With PBEsol on rescaled r2SCAN geometries, we obtain for a freestanding 1.12 nm (110) film of W (No. 229) (5 layers of atoms, upper face decorated with ordered fluorine adatoms at an areal density of 7 nm⁻²) (remark: this method missed its lab check on elements' work functions) a work function Φ averaged over both faces of 5.02 eV. Calculations on a free-standing [100] nanowire (d = 0.61 nm) of NTa (No. 225) (Ta6N6 per period, 12 atoms in total) with PBEsol on rescaled r2SCAN geometries (remark: this method missed its lab check on elements' work functions; partly reconstructed from the ideal cut) yield a Φ of 3.41 eV. Calculations on a free-standing 0.49 nm thick (111) film of ScAl (Pm-3m) (5 atomic layers, both faces Al-terminated) with PBEsol on rescaled r2SCAN geometries (remark: this method missed its lab check on elements' work functions; partly reconstructed from the ideal cut) yield a Φ of 3.44 eV. With rev-vdW-DF2, we obtain for NO/RuAl(110), Al/Ru-terminated surface (A = 1.01 nm²) a Φ at 7.9 adsorbates per nm² of 5.33 eV, an average QTAIM (Bader) charge per adsorbate at 7.9 nm⁻² of -0.33 e, a Φ at 8.9 adsorbates per nm² of 5.41 eV, an average QTAIM (Bader) charge per adsorbate at 8.9 nm⁻² of -0.37 e, a Φ at 11.8 adsorbates per nm² of 6.14 eV and an average QTAIM (Bader) charge per adsorbate at 11.8 nm⁻² of -0.55 e. With RPBE//r2SCAN+rVV10, we obtain for the Ru(10-10) surface carrying 17.4 adsorbed fluorine atoms per nm², with no termination before adsorption (cell area 0.92 nm²) (remark: a rebuilt layer, which a real surface needn't reach; its electronic state is in doubt; r2SCAN+rVV10 missed its lab check on level shifts; r2SCAN+rVV10's magnetism here may be an artefact) an electron work function of 7.11 eV and a change in surface work function compared with the surface before modification of 2.54 eV. Calculations on the Rh(100) surface carrying 0.9 adsorbed chlorine atoms per nm², with no termination before adsorption (cell area 1.15 nm²) with rev-vdW-DF2//r2SCAN+rVV10 (remark: r2SCAN+rVV10 missed its lab check on level shifts) yield an electron work function of 5.31 eV and a change in surface work function compared with the surface before modification of -0.07 eV. With RPBE on rescaled r2SCAN geometries, we obtain for a free-standing 0.44 nm diameter [110] nanowire of Os2Al3 (I4/mmm) (5 atoms per repeat, as Al3Os2) (remark: this method missed its lab check on elements' work functions; partly reconstructed from the ideal cut) a Φ of 4.15 eV. With RPBE//r2SCAN+rVV10, we obtain for the initially clean (100) surface of NbN after 2.6 N per nm² have each been replaced by 3 F (cell area 0.78 nm²) an electron work function of 5.93 eV and a change in surface work function compared with the surface before modification of 2.93 eV. Calculations on a freestanding 2.14 nm (001) film of Al3Ru2 (No. 139) (15-atomic-layer slab, Al-terminated on both sides, unrelaxed spacing of 1.26 Å to the subsurface Ru layer) with RPBE on rescaled r2SCAN geometries (remark: this method missed its lab check on elements' work functions) yield a Φ of 3.23 eV. With rev-vdW-DF2, we obtain for an adlayer of CH3C on Al-terminated NiAl(100) (1.0 nm² cell) a Φ at 1.0 adsorbates per nm² of 4.07 eV, an average QTAIM (Bader) charge per adsorbate at 1.0 nm⁻² of -2.09 e, a Φ at 2.0 adsorbates per nm² of 3.93 eV, an average QTAIM (Bader) charge per adsorbate at 2.0 nm⁻² of -2.12 e, a Φ at 3.0 adsorbates per nm² of 3.81 eV and an average QTAIM (Bader) charge per adsorbate at 3.0 nm⁻² of -2.12 e. Calculations on a freestanding 3.95 nm (110) film of Ir (No. 225) (number of atomic layers N = 29) with RPBE on rescaled r2SCAN geometries (remark: this method missed its lab check on elements' work functions) yield a Φ of 4.77 eV. Calculations on a free-standing 0.63 nm thick (01-12) film of Pt2Al3 (P-3m1) (9 atomic layers) with PBEsol on rescaled r2SCAN geometries (remark: this method missed its lab check on elements' work functions) yield a Φ of 4.52 eV.